PBEsol on HSE06 geometries predicts that substitutional platinum on the titanium site in tetragonal SrTiO$_3$ (charge -1, spin 1/2, about C1 symmetry, nucleus: Pt with 6 O at 2.00 to 2.17 Å, part of the defect and with the most spin) (remark: transition-metal guests' couplings missed their lab check; some of the distortion may be the host's own; the orbital term is left out, and may be large) has a b(¹⁹⁵Pt) (A$_∥$ = a$_{iso}$ + 2b) of 224 MHz.
r²SCAN on HSE06 geometries predicts that substitutional platinum on the magnesium site in MgO (space group Fm$\bar{3}$m, #225) (charge 0, spin 1, about Oh symmetry, nucleus: Pt with 6 O at 2.23 Å, part of the defect and with the most spin) (remark: transition-metal guests' couplings missed their lab check; the orbital term is left out, and may be large; in a test radical the isotropic part was over 25% off the all-electron value) has a b(¹⁹⁵Pt) (A$_∥$ = a$_{iso}$ + 2b) of 0.00 MHz.
DD-PBE0 on HSE06 geometries predicts that a substitutional platinum impurity in cubic diamond (C) (charge +1, spin 1/2, about C3v symmetry, nucleus: Pt with 7 C at 1.86 to 2.52 Å, part of the defect, 1.86 Å from the atom with the most spin) (remark: transition-metal guests' couplings missed their lab check; the orbital term is left out, and may be large) has a b(¹⁹⁵Pt) (A$_∥$ = a$_{iso}$ + 2b) of 582 MHz.
DD-PBE0 on HSE06 geometries gives substitutional platinum on the tin site in tetragonal rutile SnO$_2$ (charge +1, spin 1/2, about D2h symmetry, nucleus: Pt with 6 O at 1.94 to 2.00 Å, part of the defect and with the most spin) (remark: transition-metal guests' couplings missed their lab check; the orbital term is left out, and may be large) a b(¹⁹⁵Pt) (A$_∥$ = a$_{iso}$ + 2b) of -203 MHz.